Formula & Symmetry & Functional & Nb magnetic moment [μ_B] \\
\hline
Cs2NbAt2Br4 & I4/mmm & r2SCAN+rVV10 & 0.70 \\